| crystal | space group | system | theory | remark | total magnetic moment per atom [μ_B/atom] |
|---|---|---|---|---|---|
| Ni | - | (110) surface, film 12.2 angstroms in thickness | r²SCAN | - | 0.7 |
| Mn2Fe4MgZnN2 | I4/mmm | - | GGA-PBEsol | - | 0.8 |
| ZnVO3 | P-1 | - | GGA-PBEsol | - | 0.2 |
| ZrMn6Ge6 | P6/mmm | (10-11) surface, film 3.8 angstroms in thickness | r²SCAN | - | 1.7 |
| L12 Ni3Al | - | (311) surface, film 6.4 angstroms in thickness | vdW-DF2 | - | 0.1 |
| V2Ga | - | (110) film, about 11 Å thick, with Al for the outermost Ga | DFT-LDA | - | 0.2 |
| Pt2Pd2Ni5 | C2/m | (100) surface, film 10.4 angstroms in thickness | optPBE-vdW | - | 0.5 |
| Ce2Ni2Sn | Immm | - | PBEsol+SOC | - | 0.1 |
| Fe2PtPdNi2 | P4/mmm | (110) surface, film 11.1 angstroms in thickness | HISS | doubtful: the cells may be in different spin or electronic states, so their differences needn't come from the stated change | 1.5 |
| CrCo5 | Amm2 | - | GGA-PBEsol | doubtful | 0.7 |
| SrMnSb2 | P4/nmm | (101) surface, film 12.2 angstroms in thickness | HSEsol | not the ground state | 1.1 |
| CaMnSb2 | P4/nmm | (100) surface, 4.3 Å film | GGA-PBEsol | not the ground state | 0.9 |